compound & symmetry & method & static permittivity \\
\hline
InGaAlSb$_3$ & Imm2 & r²SCAN and r²SCAN+rVV10 & 14.8 \\